First-principles data

DFT-PBEsol predicts that Cu2BaSiTe3Se in Cm has an electron effective mass m* of 0.15 mₑ.

r2SCAN+D3(BJ) predicts that SnTiS3Te in P3m1 has a cell parameter a of 3.623 Å, a unit cell dimension c of 12.22 Å, a crystallographic density D_x of 4.669 g/cc and an average nearest-neighbor distance of 2.571 Å.

PET-OMat-S (machine-learned potential) gives SrLa2Ga3 intermetallic in P4/mmm a lowest optical phonon frequency at Γ (imaginary shown as negative) of 54.67 cm-1.

DFT (r2SCAN) predicts that the platinum indium silicide Pt5InSi in P4/mmm has an atomic volume of 15.9 Å³/atom.

BLYP predicts that Ir4PdAuZn6 intermetallic in I4/mmm has a N(E) within ~0.4 eV of E_F of 0.448 states/eV per atom.

hybrid DFT (HSE06) predicts that BiGaO2S in P4mm has a cell parameter a of 3.776 Å, a unit cell dimension c of 5.644 Å, a crystallographic density D_x of 7.074 g/cc and an average nearest-neighbor distance of 2.119 Å.

r2SCAN+rVV10 predicts that AuZrAsO5 in C2/c has an electron effective mass m* of 0.64 mₑ.

DFT-PBEsol gives TaCu5 intermetallic in Cmmm (remark: without LO-TO splitting) a maximum zone-center phonon frequency (no LO-TO splitting) of 228 cm-1.